DFT results

r2SCAN meta-GGA run on ZnV3O6 (R3), (0001) surface finished: adsorption energy of whole H2O in r2SCAN = -0.86 eV
r2SCAN+rVV10, averaged at 300 K run on GaSbO4 (gallium antimonate) (P2_1/c) finished: mean hole mass = 1.57 mₑ
r2SCANh run on AgPbCu15Zn7Sn8S32 (P1) finished: net magnetic moment = 0.00 μB per atom
r2SCAN+U run on MnAlBO4 (Pnma) finished: largest atomic moment = 4.21 μB, magnetisation = 0.00 T, lead of parallel spins over the best other order = -13 meV per magnetic atom
r2SCAN+rVV10 run on ordered AlAs0.2P0.8(010) (Cmc2_1) finished: surface energy = 1.01 J/m²
a fit to the RPA's screening (on r2SCAN's bands) run on Ag4Hg3Sn2Se9 (P1) finished: inverse range of the screening = 1.19 Å⁻¹
r2SCAN meta-GGA run on Ba2La5Cu10Au2 (R-3m) finished: net magnetic moment = 0.00 μB per atom
G0W0 with spin-orbit coupling run on Bi2ZnS4 (Fd-3m) finished: calculated band gap = 0.85 eV
r2SCAN meta-GGA run on Pa3Si (I4/mmm) finished: formation energy = -0.30 eV per atom
the study of doping limits (r2SCAN+rVV10, against HSE06's band edges) run on MgAl2Se2S2 (R-3m) finished: p-type doping limit above the valence-band top = 1.24 eV, n-type doping limit below the conduction-band bottom = 0.47 eV, lower doping limit = 0.47 eV
r2SCAN meta-GGA run on Fe9GaGe2 (P4/mmm) finished: volume = 12.2 Å³ per atom
r2SCAN meta-GGA run on LuIr2Ge2(112) (P4/nmm) finished: surface energy = 1.31 J/m²
r2SCAN meta-GGA run on Cs12Ag5BiCuTa5Te24 (F222) finished: formation energy = -0.78 eV per atom
HSE06 hybrid DFT run on Tb(SH)3 (P6_3/m) (remark: 4f moments left out) finished: net magnetic moment = 0.00 μB per atom
DFT-LDA run on Ni2GeSi (Pmn21) finished: net magnetic moment = 0.00 μB per atom
DFT-LDA run on Mo26Sb (Im-3m) finished: formation energy = 0.02 eV per atom
r2SCAN meta-GGA run on Sc5Rh2(20-1) (C2/c) finished: work function = 3.59 eV
HSE06 hybrid DFT run on SrCa2SnTe4 (Cm) finished: calculated least direct gap = 0.96 eV, calculated band gap with spin-orbit coupling = 0.76 eV
r2SCAN+rVV10 run on Cs2Sc2Te3S (P3m1) finished: density = 4.89 g/cm³, energy above competing phases = 43 meV/atom, cohesive energy = 4.14 eV/atom
r2SCAN+rVV10 run on Pb2Bi2Te5(0001) (P-3m1), another cut finished: surface energy = 0.24 J/m²
r2SCAN meta-GGA run on Sc2Nb5Ga3Al20 (Amm2) finished: net magnetic moment = 0.00 μB per atom
r2SCAN meta-GGA run on Cu2MoTe4 (I-42m) finished: shear modulus = 13 GPa, Young's modulus = 33 GPa
r2SCAN meta-GGA run on BaTi15C12O6 (P-31m) finished: bulk modulus = 174 GPa
HSE06 hybrid DFT run on ilmenite NiTiO3 (R-3) finished: formation energy = -2.53 eV per atom [experiment: formation enthalpy = -2.4921 eV/atom (298 K)]
rev-vdW-DF2 run on CsNbOF4 (C2) finished: formation energy = -3.16 eV per atom
RPBE run on ordered LaGe0.5Si1.5(112) (Imm2) finished: adsorption energy of N by RPBE = -0.68 eV
r2SCAN+rVV10 run on C16H19 (P-1) finished: formation energy = -0.15 eV per atom
r2SCAN+rVV10 run on NdRhO3 (Pnma) (remark: 4f moments left out) finished: net magnetic moment = 0.00 μB per atom
r2SCAN meta-GGA run on Ti(CO3)2 (titanium(IV) carbonate) (P-3) finished: volume = 11.0 Å³ per atom
HSE06 hybrid DFT run on CdCN2 (cadmium cyanamide) (R-3m) finished: calculated least direct gap = 3.75 eV, calculated band gap with spin-orbit coupling = 3.62 eV
HSE06 hybrid DFT run on Bi24V2O41 (C2) finished: calculated band gap = 2.89 eV
r2SCAN+rVV10 run on Sn2Ge3Si14 (C222_1) finished: net magnetic moment = 0.00 μB per atom